Computed values

a near-interface Ge vacancy, SiO₂ on relaxed (001) Si₀.₂₅Ge₀.₇₅ (2.1 Å into the Si0.25Ge0.75 from interface 2, at a site bonded to 2 Ge + 2 Si) was studied in r2SCAN meta-GGA (remark: one site in one model; shallow levels aren't counted; the carrier is trapped on other atoms nearby), where its stable charge state at the VBM of Si₀.₂₅Ge₀.₇₅ equals -1 e and its thermodynamically stable charge state at EF = E_CBM in Si₀.₂₅Ge₀.₇₅ equals -2 e.